DFT results

Compound  Space group  Functional  Magnetic moment [μB per atom]
CrGe$_{2}$S$_{3}$  Immm, No. 71  DFT (LDA)  0.67